Calculated properties

rock-salt ClTl in Fm-3m, no. 225, lattice fixed to that of KCl by PBEsol (remark: without LO-TO splitting) => top optical phonon 90 cm⁻¹ [experiment: unstrained ClTl (Pm-3m): zone-centre TO phonon = 63 cm⁻¹ (infrared reflectivity oscillator fit)]
Al2Ge3N8Zn3 in Cmm2, no. 35, (001) in-plane biaxial strain of +0.75% by PBEsol => longest distance from Al to its first shell of neighbours 2.007 Å, strain normal to the (001) plane -1.016 %
AsBi3Ca2Mg4 in Cm, no. 8, uniaxial [001] strain of +1.2% by PBE => hole mass (harmonic mean over directions) 0.102 m_e, energy relative to the unstrained cell 0.764 meV/atom, uniaxial stress, positive in tension 0.722 GPa
Ca2FeLaO6 in R-3, no. 148, (0001) in-plane biaxial strain of -2.4% by PBE => largest spin moment on one atom 2.317 μB, energy relative to the unstrained cell 13.79 meV/atom, mean in-plane stress, positive in tension -6.958 GPa
Br3K4P3 in Cm, no. 8 by PBE => volume 42.4 Å³ per atom
As3Ga2In in P3m1, no. 156, (10-10) in-plane biaxial strain of +1.6% by GFN1-xTB (tight binding) => energy relative to the unstrained cell 3.897 meV/atom, mean in-plane stress, positive in tension 1.605 GPa
Cu2InAlO4 in P-3m1 by PBE+U+D3(BJ) (remark: without LO-TO splitting) => top optical phonon 724 cm⁻¹
NbS2Te2W in P-6m2, no. 187 by LDA => density of states within about 0.2 eV of the Fermi level 0.655 states/eV per atom